With r²SCAN, we obtain for Cu7Ta2Nb3VO18 (C2/m, no. 12) a density ρ of 5.77 g cm⁻³, a formation energy with respect to competing phases of 62 meV/atom and an E_coh per atom of 5.87 eV/atom. With r²SCAN, we obtain for SrPoO3 (Pna21) a density ρ of 6.88 g cm⁻³, a formation energy with respect to competing phases of -26 meV/atom and an E_coh per atom of 4.47 eV/atom. With r²SCAN, we obtain for Se4S (P3_221, no. 154) a density ρ of 4.00 g cm⁻³, a formation energy with respect to competing phases of 22 meV/atom and an E_coh per atom of 2.59 eV/atom. Calculations on Ba3La5Ga12 (P-6m2) with r2SCAN+rVV10 yield a density ρ of 5.76 g cm⁻³, a formation energy with respect to competing phases of 14 meV/atom, an E_coh per atom of 3.92 eV/atom and an electronic density of states at the Fermi level N(EF) of 0.55 per eV per atom. With r²SCAN, we obtain for BiIn3(BO3)4 (R-3c, no. 167) a density ρ of 5.89 g cm⁻³, a formation energy with respect to competing phases of 23 meV/atom and an E_coh per atom of 5.61 eV/atom. Calculations on ScRu8Si7 (Pm-3m, no. 221) with revTPSS yield a density ρ of 8.63 g cm⁻³ and an electronic density of states at the Fermi level N(EF) of 0.15 per eV per atom. Calculations on La9C48O8 (P-3m1) with r2SCAN+rVV10 yield a density ρ of 4.14 g cm⁻³, a formation energy with respect to competing phases of 36 meV/atom, an E_coh per atom of 7.43 eV/atom and an electronic density of states at the Fermi level N(EF) of 0.32 per eV per atom. Calculations on BSe (Cmc21) with r2SCAN+rVV10 yield a density ρ of 4.49 g cm⁻³, a formation energy with respect to competing phases of -54 meV/atom and an E_coh per atom of 4.74 eV/atom. With r²SCAN, we obtain for RbZr2Ir3Pt2Al2As2 (P-3m1, no. 164) a density ρ of 10.46 g cm⁻³, a formation energy with respect to competing phases of 74 meV/atom, an E_coh per atom of 5.74 eV/atom and an electronic density of states at the Fermi level N(EF) of 0.25 per eV per atom. Calculations on Ni5Mo2TeO14 (R3) with r2SCAN+U+rVV10 yield a density ρ of 5.36 g cm⁻³ and a formation energy with respect to competing phases of 81 meV/atom. With r2SCAN+rVV10, we obtain for MnIn18Ga17As35Se (Pm) a density ρ of 5.48 g cm⁻³, a formation energy with respect to competing phases of 31 meV/atom, an E_coh per atom of 3.33 eV/atom and an electronic density of states at the Fermi level N(EF) of 0.00 per eV per atom. Calculations on LiHg2AlO4 (P2/c, no. 13) with PBEsol yield a density ρ of 7.36 g cm⁻³ and a formation energy with respect to competing phases of 97 meV/atom.